Computed values

Q: What does MS2 give for a freestanding sheet of SrPSe3?
A: The E_vac − E_CBM is 3.3 eV.

Q: What does GFN1-xTB (tight binding) give for As substituting for Si (site 2 of 3) in CSi7 (space group R3) (1 in 28)?
A: The density of states N(E) averaged over approximately E_F ± 0.4 eV is 0.249 states/eV per atom.

Task: estimate the DFT (PBE) result for a sheet of Sb2Se2Te (space group R3m) (2 layers) (remark: doubtful).
Answer: E_vac − E_CBM 5.1 eV

Task: estimate the rev-vdW-DF2 result for Ca2CdC3N6 (space group C2/m, no. 12).
Answer: electron band mass 0.94 mₑ

Task: estimate the DFT (PBE) result for a (0001)-cut slab of Fe3Co2 (approximately 8 Å thick, {111} in cubic notation, with palladium replacing the outermost cobalt).
Answer: density of states N(E) averaged over approximately E_F ± 0.2 eV 0.979 states/eV per atom, DOS spin polarization near E_F -71.40 % and maximum local spin moment 2.884 μ_B

Q: What does DFT (PBE) give for ordered HgS0.5Se0.5 (space group P63mc, no. 186)?
A: The K_0 is 46 GPa.

Q: What does DFT (PBEsol) give for a neutral C vacancy (next to 4 Ge) in GeSiC2 (space group P3m1) (under -1% of biaxial strain in the (0001) plane, 32-atom cell)?
A: The computed ε(lowest unoccupied) − ε(highest occupied) is 0.000 eV.

Task: estimate the revPBE+D3(BJ) result for a neutral Li vacancy in LiBiCl2Br2 (space group Cmmm) (24-atom cell) (remark: doubtful).
Answer: total spin magnetic moment of the cell 0.999 μ_B

Q: What does PET-OMat-S (machine-learned potential) give for the (100) surface of Mg4PdZn (space group C2/m, no. 12) (5.1 Å thick film)?
A: The surface energy is 0.6 J/m^2.

Task: estimate the r2SCAN meta-GGA result for the (001) surface of B20 CoGe (4.6 Å thick film).
Answer: work function φ 4.6 eV

Task: estimate the DFT-LDA result for a (100)-cut slab of NbAsP (about 8 Å thick, orientation given in the ordered crystal's axes, with germanium in place of the outermost arsenic).
Answer: work function φ 4.1 eV

Task: estimate the DFT-LDA result for a freestanding sheet of HfSSe (space group P3m1, no. 156) (thickness of 3 layers).
Answer: computed band gap 0.5 eV

Task: estimate the rev-vdW-DF2 result for NbMoS2Se2 (space group P3m1, no. 156) (remark: doubtful: the average over energy may be far from the value at the Fermi level itself, and can even change the other way).
Answer: density of states N(E) averaged over approximately E_F ± 0.4 eV 0.384 states/eV per atom

Q: What does WC give for a neutral In interstitial in Cu2InGaO4 (space group P-3m1) (32-atom cell, from the pure elements) (remark: doubtful: it includes the strain energy of another functional's geometry)?
A: The formation energy E_f is 3.0 eV.

Q: What does DFT (PBE) give for a neutral Bi vacancy (site 2 of 2) in Bi2FeAlO6 (space group R3) (40-atom cell) (remark: not the ground state)?
A: The total spin magnetic moment of the cell is 17 μ_B and the maximum local spin moment is 3.643 μ_B.

Task: estimate the r²SCAN+D3(BJ) result for a Te substitutional on Se (site 4 of 4) in ordered In0.75Ga0.25Se (space group P3m1, no. 156) (substitution level 1/16) (remark: doubtful: it includes the strain energy of another functional's geometry).
Answer: energy of substitution 0.6 eV